First-principles data

When a neutral H interstitial in TiNbAl6 [C2/m] (24-atom cell, from the pure elements) is calculated with LDA, the E_form is 0.04 eV.
When HfZrC [Pmn21] is calculated with PET-OMat-S (machine-learned potential) (remark: without LO-TO splitting), the highest phonon wavenumber at q = 0 (without LO–TO splitting) is 591 cm⁻¹.
We ran PBEsol on the (110) surface of Heusler Co2MnGa [Fm-3m] (6.0 Å film) and found that its surface energy σ is 2.43 J/m2.
We ran PBEsol on SnSiGe8C2 [Cm] and found that its mean atomic volume is 19.4 Å^3/atom.
We ran PBEsol on the (100) surface of Cd5S4Se [Imm2] (6.2 Å film) and found that its ionization potential is 5.82 eV.
We ran HSE06@PBE on RuGeS [Pmn2_1] and found that its calculated maximum bandgap in the neighbourhood of the Fermi energy is 1.254 eV and its calculated HOMO-LUMO energy gap ΔEHL is 1.254 eV.
We ran LDA on a (010) slab of Na2ZnHfO4 [C2/m] (7.8 Å film) and found that its calculated electronic band gap is 1.55 eV.
We ran PW91 on a (110) slab of TiNbGa2 [Pmmm] (6.8 Å film) and found that its E_vac − EF is 4.45 eV.
We ran PBE on the (11-20) surface of HfMoN2 [P-6m2] (10.8 Å film) (remark: doubtful: it includes the strain energy of another functional's geometry) and found that its surface energy σ is 1.40 J/m2.
When VNbO5 [C2/m] is calculated with r2SCAN, the ρ is 4.118 g cm⁻³, the nearest-neighbor distance averaged over all atoms is 1.782 Å, the unit cell dimension a is 7.507 Å, the unit cell dimension b is 7.326 Å, the length of lattice vector c is 6.874 Å and the β (conventional cell) is 107.2 degrees.
We ran r2SCAN on a C dopant on a N site (C_N) in Ca4In2N [I4_1/amd] (1 in 4) and found that its mean density of states in a window of roughly ±0.4 eV centred on EF is 0.379 states/eV per atom.
When the (101) surface of Zr2Fe [I4/mcm] (4.2 Å film) is calculated with r2SCAN, the mean density of states in a window of roughly ±0.2 eV centred on EF is 1.188 states/eV per atom.
When In5P3As2 [Cm] is calculated with PET-MAD-S 1.6 (machine-learned potential) (remark: without LO-TO splitting), the highest phonon wavenumber at q = 0 (without LO–TO splitting) is 324 cm⁻¹.
When stannite Cu2ZnGeS4 [I-42m] is calculated with PBE, the mean atomic volume is 19.3 Å^3/atom.
We ran r2SCAN on a N dopant on an O site (N_O) in stishovite (SiO2) (1 in 16) (remark: doubtful) and found that its maximum site-projected spin moment is 0.597 Bohr magnetons.
When a neutral F interstitial in Ca3PbF8 [P4/mmm] (24-atom cell) is calculated with r2SCAN, the calculated maximum bandgap in the neighbourhood of the Fermi energy is 4.796 eV and the calculated HOMO-LUMO energy gap ΔEHL is 0.410 eV.
When a neutral Al-on-Ta antisite defect (Al_Ta) in double perovskite Sr2AlTaO6 (40-atom cell) is calculated with LAK, the net magnetic moment of the simulation cell (spin only) is 1.983 Bohr magnetons and the maximum site-projected spin moment is 0.209 Bohr magnetons.
When NbIrSi [Pnma] is calculated with PW91 (remark: doubtful: it includes the strain energy of another functional's geometry), the formation energy per atom is -0.83 eV atom⁻¹.
When Hf3TaC4 [P4/mmm] is calculated with PBEsol, the unit cell dimension a is 3.225 Å, the length of lattice vector c is 9.121 Å, the ρ is 13.38 g cm⁻³, the nearest-neighbor distance averaged over all atoms is 2.256 Å and the mean nearest-neighbour (NN) distance of tantalum for a coordination number of 6 is 2.262 Å.
We ran optB88-vdW on a sheet of Zr2SnPtS8 [C2/m] (1 layer) and found that its CBM depth below vacuum is 5.66 eV.
We ran LDA on the (100) surface of Ga5P2As3 [Imm2] (7.9 Å film) (remark: doubtful: the k-points may have missed a band edge, or a crossing of bands) and found that its CBM depth below vacuum is 4.12 eV.
We ran r2SCAN on a neutral Zn vacancy defect (Vac_Zn) (site 2 of 4) in ordered Mg0.125Zn0.875O [Amm2] (32-atom cell, from the pure elements) and found that its E_form is 6.07 eV.
We ran PBE on a (111) slab of L12 Fe3Ge (8.4 Å film) and found that its mean density of states in a window of roughly ±0.2 eV centred on EF is 0.675 states/eV per atom, its spin polarisation near the Fermi level is -51.81 % and its maximum site-projected spin moment is 2.344 Bohr magnetons.
When an O dopant on a Cl site (O_Cl) (site 2 of 4) in SbI3Cl8 [P-1] (1 in 24) is calculated with SevenNet-0+D3(BJ) (machine-learned potential), the ΔE_sub is 0.82 eV.
When a (11-20) slab of wurtzite GaSb [P6_3mc] (8.6 Å film) is calculated with PBEsol, the ionization potential is 4.80 eV. In experiments on GaSb (F-43m), the ionisation energy is 4.76 eV.
We ran PBE on a Mg dopant on an Ag site (Mg_Ag) in YAgO2 [P6_3/mmc] (under +1.2% of biaxial strain in the (0001) plane (on the ordered crystal's own axes), 1 in 8) and found that its net magnetic moment of the simulation cell (spin only) is 0.939 Bohr magnetons and its maximum site-projected spin moment is 0.052 Bohr magnetons.
We ran LDA on a (010) slab of Hf2Ti7 [Amm2] (20.4 Å film) and found that its surface energy σ is 2.35 J/m2.
We ran revPBE on ordered Hf0.5Zr0.5Cl4 [P2] (remark: doubtful: it includes the strain energy of another functional's geometry) and found that its mixing energy relative to HfCl4 and ZrCl4 in the P2/c structure is -0.157 meV/atom.
We ran PBEsol on a neutral Cr vacancy defect (Vac_Cr) in CrMoN2 [Pmm2] (32-atom cell) and found that its average outward movement of the atoms coordinating the defect site is 0.069 Å and its largest atomic shift in the host crystal is 0.092 Å.
We ran r²SCAN+D3(BJ) on InGaSeTe [P3m1] and found that its calculated maximum bandgap in the neighbourhood of the Fermi energy is 0.657 eV and its calculated HOMO-LUMO energy gap ΔEHL is 0.657 eV.
When a neutral Al vacancy in YPdAl [P31m] (27-atom cell) is calculated with r2SCAN, the average outward movement of the atoms coordinating the defect site is 0.025 Å and the largest atomic shift in the host crystal is 0.285 Å.
When Ca4Cl5F3 [P-43m] is calculated with PBEsol, the conduction-band effective mass is 0.61 mₑ.